Calculated properties

compound; symmetry; theory; remark; energy of mixing from SrGa4S7 and SrAl4S7 in the C2/c structure [meV/atom]
Sr2Al3Ga5S14; P1; r²SCAN+rVV10; -; 0.678
Sr2Al7GaS14; P1; optPBE-vdW; doubtful: it includes the strain energy of another functional's geometry; -0.073